1. gaseous Mg(SiMe3)Cl, name: chloro(trimethylsilyl)magnesium: ωB97X-D3(BJ) Mg–Si distance 2.558 angstrom, Mg–Cl distance 2.199 angstrom, ∠Cl–Mg–Si 179 deg